First-principles data

4H-silicon carbide, Re<sub>C</sub> defect, substitutional site 2a, coordination number 4 with Si ligands, mean bond length at the site 1.89 Å / DFT-r2SCAN / net atomic charge of Re from Bader analysis, defect charge state +3 -0.54 e / net atomic charge of Re from Bader analysis, defect charge state +2 -1.05 e / net atomic charge of Re from Bader analysis, defect charge state +1 -1.33 e / net atomic charge of Re from Bader analysis, defect charge state 0 -1.61 e / net atomic charge of Re from Bader analysis, defect charge state -1 -1.85 e
GeSi3 [P-4m2], Re on Ge's site, an ordered alloy / DFT-r2SCAN (remark: may be far off, from a poor partition) / net atomic charge of Re from Bader analysis, defect charge state 0 -1.10 e / net atomic charge of Re from Bader analysis, defect charge state -1 -1.32 e
2H-molybdenum diselenide, Re<sub>Mo</sub> defect / r2SCAN+rVV10 / net atomic charge of Re from Bader analysis, defect charge state +1 0.71 e / net atomic charge of Re from Bader analysis, defect charge state 0 0.71 e / net atomic charge of Re from Bader analysis, defect charge state -1 0.66 e